Simulation summary

| formula | space group | functional | result |
|---|---|---|---|
| MgBeBN | No. 194 | DFT (r2SCAN) | compression modulus 174 GPa |
| PbBiHfO₄Cl | No. 14 | hybrid DFT (HSE06) | calculated band gap 1.39 eV |
| Sc3TaB6 | Amm2 | DFT (r2SCAN) | magnetic moment per atom 0.00 μB/atom |
| HgAs₂(101) slab | No. 96 | DFT (r2SCAN) | ionization potential (IP) 5.24 eV |